Formula; Symmetry; System; Method; Computed band gap [eV]
Pd1 Se4 Sn1; P2/m; atomically thin sheet, 1 ML; r²SCAN+rVV10; 0.68
Cs1 S2 Se1 Ti1; P-1; -; PBEsol; 0.79
Ag1 Cu4; C2/m; -; r²SCAN+D3(BJ)-ATM; 0.00
Au1 Ba2 Se1; Cmcm; (100) facet, film thickness 11.3 Å; vdW-DF3-opt2; 0.00
Mo1 Rh2 Ti3; P4/mmm; (110) facet, film thickness 6.6 Å; HSE12s; 0.00
Ge3 La2 Zn6; P-62m; -; HSEsol; 0.00
OsAl2; I4/mmm; (001) surface, 8.3 Å film; HSE06; 0.00
B2 Co3 Mn1; Fmm2; -; HSE06; 0.00
Al1 Ir1 Mg1 Zr1; F-43m; (110) facet, film thickness 4.5 Å; HSEsol; 0.26
Li2SrSe2; P-3m1; -; LDA; 2.80
Mo4 V1; C2/m; (010) facet, film thickness 6.6 Å; rMS-RPBEl; 0.00
BaSrZr2As4O16; C2/m; -; r²SCAN50; 9.26
Au1 Cu1 Si2 Y1; I-4m2; (100) facet, film thickness 12.1 Å; PBEsol; 0.00
SrHN; Pnma; (010) surface, 3.9 Å film; HSE12; 2.51
MgZnCdSe2Te; Cmc21; -; LDA; 1.26
Hf3TiPd2; P4mm; (110) surface, 4.6 Å film; HSE06; 0.00